When the reaction O-H* + Si2Cl6 → O-Si(SiCl3)Cl2* + HCl (first ligand exchange; SiCl3 = trichlorosilyl) on Si(100)-(2×1), with one OH and one H on each dimer, and every OH on the same side of the row (1.18 nm² cell) is calculated with r2SCAN+rVV10, the TS bond length of the new H-Cl bond is 1.97 angstrom, the TS bond length of the new Si-O bond is 1.76 angstrom, the TS bond length of the scissile O-H bond is 1.00 angstrom and the TS bond length of the scissile Si-Cl bond is 2.45 angstrom.